α-copper(I) tetrabromoaluminate(101), 10.0 Å thick film by HSE12 => CBM depth below vacuum 2.61 eV
Zr5Sb3P (space group No. 193), N(i)^0 center, supercell of 36 atoms by BEEF-vdW => average DOS within approximately ±0.4 eV of the Fermi level 0.553 states/eV per atom
Rh4PtAl5 (space group P4/mmm), (110) surface, 4.2 Å film by PBEsol => surface energy per unit area 2.07 J m⁻²
TaMn2Ge (space group Fm-3m), (110) surface, 10.4 Å film by r2SCAN => E_vac − EF 4.50 eV
HfW2 (space group No. 194), Mn(W) center (6-fold site), 1 in every 24 substituted by HSE06 (remark: doubtful: a missing or small moment may come from starting with too little spin, or none) => substitution energy E_sub 1.89 eV
Co5Cu (space group P-6m2), (11-20) surface, 7.4 Å film by r2SCAN => average DOS within approximately ±0.2 eV of the Fermi level 0.777 states/eV per atom, degree of spin polarisation around EF -65.18 %, highest spin moment of any atom 2.095 Bohr magnetons
HfTiGe (space group I4/mmm), (001) surface, 22.1 Å film by WC (remark: doubtful: it includes the strain energy of another functional's geometry) => surface energy per unit area 1.91 J m⁻²
MoPdRh7 (space group No. 44) by HSE06 (remark: doubtful: it includes the strain energy of another functional's geometry) => formation energy referenced to the I4/mmm phases of MoPd8 and MoRh8 13.77 meV atom⁻¹